DFT results

Compound; Symmetry; System; Functional; Remark; Result
L12 PtNi3(111); -; 10.6 Å film; PW91; -; "spin polarisation in the vicinity of the Fermi level -75.34 %; largest atomic spin magnetic moment 0.777 μ_B"
tetragonal Fe-Co-Pt-Ni compound FeCoPtNi(110); P4mm, tetragonal; 3.7 Å film; DFT-LDA; -; spin polarisation in the vicinity of the Fermi level -57.64 %
orthorhombic Mo-Fe compound Mo2Fe; Fmmm, orthorhombic; -; GGA-PBE; -; "spin polarisation in the vicinity of the Fermi level 4.44 %; largest atomic spin magnetic moment 2.207 μ_B"
CoNiB; Ima2; -; GGA-PBEsol; doubtful; spin polarisation in the vicinity of the Fermi level -26.19 %
hexagonal Nb3Co3Ge2Si; P-62m, hexagonal; -; revPBE; -; "spin polarisation in the vicinity of the Fermi level -2.31 %; largest atomic spin magnetic moment 0.430 μ_B"
monoclinic hafnium titanium carbide Hf4TiC5; C2/m, monoclinic; manganese incorporated on the hafnium sublattice (site 2 of 2), 1 in 12; r²SCAN; -; spin polarisation in the vicinity of the Fermi level 1.59 %
B2 iron rhodium(110); -; 6.3 Å film; GGA-PBEsol; -; "spin polarisation in the vicinity of the Fermi level -48.74 %; largest atomic spin magnetic moment 3.243 μ_B"
L12 FeNi3(111); Pm-3m, cubic; 8.1 Å film; GGA-PBEsol; doubtful; spin polarisation in the vicinity of the Fermi level -64.85 %
hexagonal Fe-Co compound FeCo3(11-20); P-6m2, hexagonal; 3.7 Å film; GGA-PBEsol; doubtful; spin polarisation in the vicinity of the Fermi level -73.33 %
L10 NiFe; P4/mmm; (110) surface, 5.2 Å film; GGA-PBEsol; doubtful; spin polarisation in the vicinity of the Fermi level -59.57 %
orthorhombic Co-Fe compound CoFe(010); Cmmm, orthorhombic; 4.0 Å film; GGA-PBE; -; "spin polarisation in the vicinity of the Fermi level -64.97 %; largest atomic spin magnetic moment 2.909 μ_B"
monoclinic Fe-Co compound Fe4Co(100); C2/m, monoclinic; 11.4 Å film; GGA-PBEsol; -; "spin polarisation in the vicinity of the Fermi level -18.42 %; largest atomic spin magnetic moment 2.777 μ_B"
tetragonal Co-Cu-Al compound CoCuAl2(110); P4/mmm, tetragonal; 10.2 Å film; GGA-PBE; doubtful; spin polarisation in the vicinity of the Fermi level -18.57 %
spinel cadmium iron oxide; Fd-3m, cubic; -; GGA-PBE; -; "spin polarisation in the vicinity of the Fermi level 2.88 %; largest atomic spin magnetic moment 3.860 μ_B"
MnFeCo; I4mm; (100) surface, 5.6 Å film; GGA-PBEsol; -; spin polarisation in the vicinity of the Fermi level -19.36 %
L11 NiCu(10-10); -; 5.0 Å film; GGA-PBEsol; doubtful; spin polarisation in the vicinity of the Fermi level -28.43 %